Simulation summary

TASK predicts that tetragonal TiPd2 [I4/mmm] has a density of states within about 0.4 eV of the Fermi energy of 0.544 states/eV per atom.
MS-PBEl gives a hafnium-for-zirconium substitution (Hf_Zr) in orthorhombic ZrI2Cl [Ama2] (substituted fraction x = 1/8) a density of states within about 0.4 eV of the Fermi energy of 0.451 states/eV per atom.
r2SCAN predicts that a zirconium-for-yttrium substitution (Zr_Y) in hexagonal Y2RuFe3 [P6_3/mmc] (8.33% Zr doping) has a density of states within about 0.4 eV of the Fermi energy of 0.687 states/eV per atom, a spin polarization near EF of -42.25 %, a net μ_spin per cell of 40.39 μB and a largest atomic spin magnetic moment of 2.787 μB.
PBEsol gives a neutral interstitial hydrogen atom (H_i) in tetragonal Ba2Pt3PdZn4 [P-4m2] (30-atom supercell) a density of states within about 0.4 eV of the Fermi energy of 0.349 states/eV per atom.